Simulation summary

PBEsol gives ZrPtO4 (I4_1md, tetragonal) (remark: doubtful) a one-third of the trace of the high-frequency dielectric tensor of 7.678 and a polarization-averaged long-wavelength refractive index of 2.771.